Calculated properties

- RbSeO2F in #7, temperature: 300: PET-OMAD, anharmonic (SCPH), static frequency at 300 K (on a structure that the potential relaxed and DFT didn't) static ω(Γ) of the lowest optical branch at room temperature (SCPH, MLIP) 40 1/cm
- TbTl in #221: PBEsol, quasi-harmonic to first order direction-averaged linear CTE at room temperature from PBEsol 16.0 10⁻⁶/K, average αL (PBEsol, 300–1000 K) 16.5 10⁻⁶/K, GGA-PBEsol mean Grüneisen coefficient at room temperature 1.89, PBEsol thermal pressure coefficient at room temperature 3.00 MPa/K
- Mg8PdHg in #123: r2SCAN meta-GGA density ρ 4.04 g cm⁻³, energy relative to competing phases 52 meV/atom, cohesion energy 2.02 eV/atom, density of states at the Fermi level 0.31 per eV per atom
- inverse perovskite LiSrH3: G0W0@r2SCAN calculated minimum direct gap minus fundamental gap from G0W0, excluding exciton binding 1.20 eV
- Fe3ZnAl2 in #12: r2SCAN meta-GGA site magnetic moment (max.) 2.64 Bohr magnetons, saturation magnetisation μ_0M_s 0.00 T, magnitude of the spin polarization at the Fermi level 0.0 %, energetic preference for ferromagnetism over the lowest-lying alternative ordering -91 meV per magnetic atom
- Zr2Te3Br in #160: rev-vdW-DF2 density ρ 6.14 g cm⁻³, energy relative to competing phases 54 meV/atom, density of states at the Fermi level 0.57 per eV per atom
- Cs2LiAuO2 in #69: r2SCAN meta-GGA formation enthalpy -1.26 eV/atom
- titanite (CaTiSiO5) in #15: r2SCAN+rVV10 density ρ 3.57 g cm⁻³, energy relative to competing phases -35 meV/atom, cohesion energy 6.65 eV/atom; vs measured: density = 3.523 g/cm³ (sphene, 298 K, X-ray diffraction)
- KLiBe2F6 in #15: r2SCAN meta-GGA electronic contribution to the dielectric constant 1.94
- LiInS2 in #115: DD-r2SCANH with spin-orbit coupling calculated bandgap energy 3.78 eV; vs measured: LiInS2 (Pna21): band gap = 3.57 eV (298 K)
- GaS in #12: r2SCAN+rVV10 formation enthalpy -0.74 eV/atom; vs measured: GaS (P63/mmc): formation enthalpy = -209.3 kJ/mol (298 K)
- Ca2AuIn in #123: r2SCAN meta-GGA smallest unscreened plasma frequency for any polarisation direction 4.86 eV, plasma frequency maximized over polarization directions 5.90 eV, RMS Fermi velocity vF,rms 7.36 10⁵ m/s, resistivity–mean free path product 13.0 10⁻¹⁶ Ω m², ρλ figure of merit along the optimum axis 12.3 10⁻¹⁶ Ω m², product of bulk resistivity and mean free path along the least favourable axis 14.9 10⁻¹⁶ Ω m²
- SrSiN2 in #33: r2SCAN meta-GGA net magnetic moment μ 0.00 Bohr magnetons per atom
- Th2PdC2 in #139: isotropic Eliashberg theory in PBEsol, with spin-orbit coupling isotropic Eliashberg Tc with SOC 0.0 K
- BaCeCl6 in #148: DD-r2SCANH with spin-orbit coupling calculated bandgap energy 4.66 eV
- fluorite-type NbH2 in #225: r2SCAN, fully quasi-harmonic mean linear thermal expansion coefficient at room temperature within the full quasi-harmonic approximation (r2SCAN) 5.8 10⁻⁶/K
- CsCdBi in #198: GGA-PBE net magnetic moment μ 0.00 Bohr magnetons per atom
- MoCrCoP3 in #186: r2SCAN meta-GGA mean atomic volume 12.8 A^3/atom
- Rh6In2Sn3B2 in #189: r2SCAN meta-GGA RMS Fermi velocity vF,rms 5.21 10⁵ m/s
- LiSrHg2 in #225: r2SCAN meta-GGA mean atomic volume 26.2 A^3/atom
- Li8Sr2Cu3N5 in Cmmm: r2SCAN meta-GGA density ρ 3.47 g cm⁻³, cohesion energy 3.33 eV/atom
- SrPdGe3 in I4mm: r2SCAN meta-GGA net magnetic moment μ 0.00 Bohr magnetons per atom
- K2MoO4 in #12: r2SCAN, of the electrons alone, at long wavelengths refractive index 1.612, birefringence 0.010
- Ca2RhH7 in #225: r2SCAN meta-GGA mean atomic volume 9.5 A^3/atom
- Ac4SbTe7 in P-4m2: r2SCAN+rVV10, from the Fermi surface average plasma frequency ωp 4.63 eV
- Ga3AsO6 in #147: r2SCAN+D4 net magnetic moment μ 0.00 Bohr magnetons per atom
- HfS2 in #166, temperature: 600, doping: 21: r2SCAN meta-GGA electron transport effective mass at 600 K and a carrier density of 10²¹ cm⁻³ 0.59 m_e, Nv*K* (n-type, n = 10²¹ cm⁻³, T = 600 K) 4.6, n-type PF_max (best axis, 600 K, τ = 10 fs) 54.6 μW/(cm K²), hole conductivity effective mass at p = 10²¹ cm⁻³ and 600 K 0.96 m_e, Nv*K* at 600 K for a hole density of 10²¹ cm⁻³ 2.9, maximum p-type power factor along the best axis at 600 K (τ = 10 fs) 44.0 μW/(cm K²)
- PaHfMo2 in Fm-3m: r2SCAN meta-GGA net magnetic moment μ 0.00 Bohr magnetons per atom
- LiGa2 in #216: r2SCAN meta-GGA density ρ 4.56 g cm⁻³, cohesion energy 2.65 eV/atom, density of states at the Fermi level 0.333 per eV per atom
- ScTiMoN in #160: r2SCAN meta-GGA mean atomic volume 14.1 A^3/atom
- LaHgBi2 in P4/nmm: r2SCAN, intrinsic part, bands filled at 300 K intrinsic spin Hall conductivity calculated with r²SCAN 347 ħ/e S/cm, r2SCAN spin Hall conductivity with spin polarization parallel to the spin current 120 ħ/e S/cm
- BiMgO(BO3) in #60: HSE06 hybrid DFT calculated min. direct gap 4.23 eV, calculated band gap including spin-orbit coupling 4.03 eV